- m-hafnium(IV) oxide, v_O defect, 4-fold Hf-coordinated O site, mean distance 2.20 Å, total magnetic moment 1 μB for q = +1 and 0 μB for q = 0, metastable configuration for q = +1: r2SCAN + one-dimensional multiphonon theory with HSE06 coupling (remark: other routes probably dominate; such values missed their lab check badly, and real capture can be far faster) direct MPE electron capture cross section at 300 K (initial charge +1) 1.9e-15 cm²
- elementary step CHOH* + * → HCO* + H* on RuAl(100) with Al termination: RPBE//rev-vdW-DF2 (remark: not checked against measurements) reaction energy for separately adsorbed reactants and products -0.87 eV
- tetragonal Hf0.5Zr0.5O2 (P42/nmc) whose cation sites are 6.25% La and 6.25% Al and whose O sites are 3.12% vacant for charge compensation, stress-free, Hf14Zr14La2Al2O62 SQS supercell, one configuration: r2SCAN+rVV10 (remark: not checked against measurements; the tetragonal cell is distorted, and is tetragonal only on average) pseudocubic lattice parameter, shortest axis 5.111 angstrom, intermediate axis length of the pseudocubic unit cell 5.122 angstrom, max(apc, bpc, cpc) 5.153 angstrom
- the reaction Ir(MeCp)(cod)* + O* → Ir(cyclo[C(CH2)CHCHCHCH])(cod)* + OH* on Ir(211), cod: 1,5-cyclooctadiene: rev-vdW-DF2 dTS(C-H), breaking bond 1.42 angstrom, H–O distance in the transition state, forming bond 1.16 angstrom, rigid-slab imaginary frequency at the first-order saddle point, given as a positive number 1278 1/cm, net atomic Bader charges summed over the adsorbate in the transition state -0.67 e, zero-point energy correction to the forward activation energy -0.12 eV
- clean W(100), one impact of a neutral 25 eV He atom, incident along the normal, on a line that passes 1.08 Å from W at the top and 1.44 Å from W 1.5 Å below the top, slab at 0 K, at the moment of the greatest force on the projectile: PBEsol on r2SCAN geometries (remark: not checked against measurements; one trajectory, not a mean) P.E. w.r.t. the resting slab and a non-interacting projectile 17.08 eV
- first transition state for In–O bond cleavage in In(OH)2(H2O)-OIn(OH)2(H2O) (In2O3 cluster model) by HBr in water, 3 further explicit waters, etchant at 1 mol/L, its parts already together, a path on which the metal first binds the new group; at this point: In-Br forms: B3LYP-D4/C-PCM In-O bond distance (bond to the leaving group) 2.145 angstrom, imaginary frequency magnitude 47 1/cm, bond-forming In–Br distance 3.502 angstrom, angle between the incoming and leaving groups at the reaction center 68 deg
- amorphous indium-zinc oxide (1:2 In:Zn), O atom (bonded to 3 In and 1 Zn at 2.06 to 2.22 Å), pristine, quenched model 1: HSE06 on r2SCAN geometries (remark: such values missed their lab check; a learned potential made the glass) ¹⁷O quadrupolar coupling constant C_Q 2.66 MHz
- zinc-blende aluminum monophosphide (F-43m), Mg_Al defect, q = -1, defect density 1×10²⁰ cm⁻³, without phonon-carrier scattering: r2SCAN + T-matrix and Boltzmann transport (remark: this method missed its lab check on dopants that give free carriers; the defect's scattering is probably a little low) relative decrease in lattice thermal conductivity κL at 300 K 29 %, added lattice thermal resistivity Δ(1/κL) at 300 K 3.8 m K/kW
- ethylenediamine-assisted hydrolysis of the Si–N bond in the silicon nitride cluster model Si(NH2)2(OH)-NHSiH3 in aqueous solution, associative alternative to the lowest reaction path identified, at 1 M etchant with 3 more explicit waters: LC-ωPBE-D3(BJ)/SMD//B3LYP-D4 (remark: this method missed its lab check; ωB97M-V's Si-N barriers are far below those from measured etch rates) ΔG‡ at 25 °C (maximum rise in G from the reactants or any prior minimum) 59.9 kJ mol⁻¹
- monoclinic ZrO2 (P21/c), La on Zr's site, charge +1, spin 1, about C1 symmetry, nucleus: La with 7 O at 2.32 to 2.42 Å, part of the defect, 2.35 Å from the atom with the most spin: hybrid DFT (HSE06) (remark: a lower, rearranged state exists; the isotropic part lacks core polarization) smallest-magnitude principal value of the ¹³⁹La hyperfine tensor 56.9 MHz, ¹³⁹La A-tensor principal component (intermediate in magnitude) 90.6 MHz, largest-magnitude principal value of the ¹³⁹La hyperfine tensor 119 MHz
- gaseous MnCl, name: manganese monochloride: ωB97X-D3(BJ) Hirshfeld charge of the manganese atom 0.34 e, Hirshfeld charge of the chlorine atom -0.34 e, Mn Hirshfeld spin population 5.82, Cl Hirshfeld spin population 0.18
- Y- and Nb-codoped o-HfO2 (Pca2₁), Y at 3.12% and Nb at 3.12% of the cation sublattice, stress-free, Hf30YNbO64 SQS supercell, one configuration: hybrid DFT (HSE06) tr(ε^S)/3 (static, relative) 21.5, εa at fixed strain (static, long axis) 18.9, constant-strain static dielectric constant, b-axis component 23.3, static dielectric constant along the polar c axis at fixed strain 22.2
- InAs (F-43m), slip by 1/6[11-2] on (111), in the glide set, with 2×10²⁰ free electrons per cm³: PBEsol on r2SCAN geometries (remark: not checked against measurements) unstable stacking energy, atoms relaxed only perpendicular to the fault plane 1037 mJ/m², generalised stacking fault energy at complete slip, with relaxation restricted to the normal direction 34.7 mJ/m²
- In_Te defect in a free-standing 2H-MoTe2 monolayer: hybrid DFT (HSE06) (remark: such values missed their lab check) ε(0/+) − Ev 0.13 eV, donor ionization energy (0/+) 1.44 eV, Fermi-level position of the +1/0 charge-state transition, with the vacuum level as zero -5.09 eV, acceptor ionization energy (-/0) 1.01 eV, Ec − ε(-/0) 0.56 eV, Fermi-level position of the 0/-1 charge-state transition, with the vacuum level as zero -4.21 eV
- a-SiO2 surface at a coverage of 4.1 OH/nm², band of the antisymmetric C-H stretch of CH3 bonded to O (4 modes per cell) at the reacting site after the step O-H* + Si(nPr)(OMe)3 → O-Si(nPr)(OMe)2* + MeOH, cell area 1.5 nm²: rev-vdW-DF2 (remark: not checked against measurements; one small patch, and a learned potential made the glass; the product may have lower forms) integrated IR absorption intensity per cell, polarised along the surface normal 11 km/mol
- gas-phase dissociative ionization e⁻ + SiF3(OMe) → SiF2(OMe) + F⁺ + 2 e⁻: ωB97M-V//ωB97X-D3(BJ) (remark: not checked against measurements) 0 K thermochemical threshold energy 24.48 eV
- amorphous Si2N2O substrate exposing 1.7 NH2, 3.4 OH and 3.4 NH sites per square nanometer, reaction Ru(tmm)(CO)3 → Ru(tmm)(CO)2* + CO (Ru(tmm)(CO)3 = tricarbonyl(trimethylenemethane)ruthenium), surface cell area 1.18 nm², p = 10 Pa: transition-state theory on optB88-vdW//r2SCAN+rVV10 (remark: not checked against measurements; its edge-sharing tetrahedra may be unusually reactive; one patch of a glass that a learned potential made; the slab has a lower form; with estimated vibrations) EA (Arrhenius) for volatile product desorption at 250 °C 0.24 eV, log10(k_des/s⁻¹) of the gaseous product at 250 °C 11.1
- hexagonal Ni2SbTe2 (P63/mmc), r2SCAN-relaxed structure: LAK + Boltzmann transport with a constant mean free path (remark: not checked against measurements; without dispersion, so weakly bound layers or chains may lie too far apart) orbital MR (B ⊥ I, Bλ = 100 T nm, three-axis average) 1.5 %, orbital MR (B ⊥ I, Bλ = 1000 T nm, three-axis average) 45 %, orbital Δρ/ρ (B ∥ I, three-axis average, Bℓ = 100 T nm) 0.43 %, orbital Δρ/ρ (B ∥ I, three-axis average, Bℓ = 1000 T nm) 5.5 %
- tBuOH adsorbed on Ru(0001), with a quarter layer of O in hcp hollows (2×2), coverage 0.99 per nm², intact: r2SCAN+rVV10 shortest bond from adsorbate O to surface Ru 2.23 angstrom, shortest hydrogen bond (O-H···O), adsorbate H to acceptor 2.01 angstrom, maximum change in C–O bond length upon adsorption 0.039 angstrom, maximum change in O–H bond length upon adsorption 0.011 angstrom
- transition structure for formation of SiH(CH3)3 and AlH2(CH3) via gas-phase ligand exchange of Si(CH3)4 with AlH3, singlet PES: ωB97X-D3(BJ) r_Si–C (breaking bond) 2.43 angstrom, Mayer bond order of the breaking Si–C bond 0.40, r_Al–H (breaking bond) 1.64 angstrom, Mayer bond order of the breaking Al–H bond 0.47, r(Si–H) for the bond being formed 1.71 angstrom, Mayer bond order of the forming Si-H bond 0.41
- gaseous HfClI3: ωB97X-D3(BJ) electric dipole moment 0.43 D
- the gas-phase dissociation TaF5(NMe3) → TaF4(NMe3) + F: ωB97M-V//ωB97X-D3(BJ) (remark: not checked against measurements) bond dissociation energy at 0 K 6.22 eV
- tetragonal Al3Hf (I4/mmm), substitutional O (O_Al) in the off-centre configuration, Al(4d) site in the D0_22 phase: r2SCAN + defect scattering theory (remark: not checked against measurements; another form has nearly the same energy) orientationally averaged specific residual resistivity (dilute limit) 43.2 μΩ cm per at.%, specific residual resistivity along the a axis (dilute limit) 41.9 μΩ cm per at.%, specific residual resistivity along the c axis (dilute limit) 45.6 μΩ cm per at.%
- gas-phase reaction NiHCl⁻ → NiH + Cl⁻: ωB97M-V//ωB97X-D3(BJ) (remark: not checked against measurements) 0 K dissociation energy 2.32 eV